Computed values

DFT-PBEsol gives CSi3O8 (C2/m) a mean distance from the C site to its 6 nearest neighbours of 1.694 Å.